PBE run on VW2N3 (Amm2), (010) surface, 5.7 Å film finished: work function = 4.49 eV
PBE run on intermetallic Cu5Au4Zn3 (P321) finished: calculated band gap = 0.00 eV
HSE06 run on Bi2Sb4Te9, 2D sheet finished: calculated band gap = 1.07 eV
PBEsol run on cobalt platinum silicide CoPtSi4 (P4/mmm) finished: volume = 14.2 Å³ per atom
PBEsol run on hP12-WB2 (P6_3/mmc), neutral point defect V_{B} (site 1 of 3), supercell size: 48 atoms finished: density of states within about 0.4 eV of the Fermi level = 0.297 states/eV per atom
r²SCAN+rVV10 run on TaMoS3Se (P3m1), point defect Bi_{S} (site 1 of 3), on 1 of 12 sublattice sites (remark: doubtful: it includes the strain energy of another functional's geometry) finished: substitution energy = 2.57 eV
PBE run on NbMo3C2N2 (P3m1), point defect P_{N} (next to 3 Mo and 3 Nb), (0001)-oriented, in-plane biaxial strain of +1.2%, 1 of 8 sites doped finished: lattice constant a = 2.945 Å, lattice constant c = 11.56 Å, mean distance from the doped site to its 6 nearest neighbours = 2.357 Å, change in volume per atom = 1.434 %
PET-OMat-S (machine-learned potential) run on titanium niobium chromium carbide TiNb5Cr2C4 (Pm) finished: formation energy = -0.40 eV per atom
r²SCAN+rVV10 run on Al2NP (P3m1), (11-20) surface, 10.5 Å film finished: ionization energy = 5.18 eV
PBE+D3(BJ) run on In2SeS (Cm) finished: lattice constant a = 16.48 Å, lattice constant b = 3.948 Å, lattice constant c = 13.67 Å, density = 5.135 g/cm³, mean distance to the nearest neighbour = 2.576 Å, β of the conventional cell = 97.95 °
HSEsol run on strontium calcium silicide Sr3CaSi8 (R32) finished: calculated gap between filled and empty levels = 0.000 eV
PBE run on orthorhombic PdSi(010), 6.9 Å thick film (remark: doubtful: it includes the strain energy of another functional's geometry) finished: surface energy = 1.46 J/m²
vdW-DF-cx run on vanadium chromium selenide VCrSe2 (P-3m1) (remark: not the ground state) finished: magnetic moment = 1.31 μB per atom
PBEsol run on C15 CaIr2, neutral point defect V_{Ca}, supercell size: 24 atoms finished: mean outward shift of the defect site's first shell of neighbours = -0.092 Å, largest shift of a host atom = 0.100 Å
PBE run on intermetallic YPt5 (P6/mmm), point defect Sc_{Y}, on 1 of 6 sublattice sites (remark: doubtful: it includes the strain energy of another functional's geometry) finished: substitution energy = 1.15 eV
PBE run on rhombohedral CdSnO3(0001), 14.8 Å thick film finished: ionization energy = 6.17 eV
HSE06@PBE run on K2NiF4-type Ba2SnO4(001), 19.9 Å thick film finished: electron affinity = 1.04 eV
LAK run on Bi3Sb3Se8S, 2D sheet (remark: doubtful: it includes the strain energy of another functional's geometry) finished: formation energy = -0.25 eV per atom
HSEsol run on scandium indium nitride ScInN2 (P3m1), (11-20) surface plane, 7.1 Å thick film finished: electron affinity = 3.00 eV
r2SCAN run on KH2N(100) (P4_2/ncm), 9.9 Å thick film finished: ionization energy = 3.84 eV
PBEsol run on gallium aluminum nitride GaAlN2 (P3m1), (11-20) surface plane, 4.7 Å thick film finished: mean distance to the nearest neighbour = 1.844 Å, distance between the film's outermost nuclei = 3.243 Å, shortest distance between two atoms = 1.802 Å
LDA run on B1 TiC(110), 15.3 Å thick film finished: density of states within about 0.2 eV of the Fermi level = 0.334 states/eV per atom
PBE run on Si3C(11-20) (R3m), 3.4 Å thick film finished: calculated smallest direct gap = 1.064 eV
RPBE run on GaAlNAs (P3m1), (11-20) surface, 7.1 Å film finished: electron affinity = 4.27 eV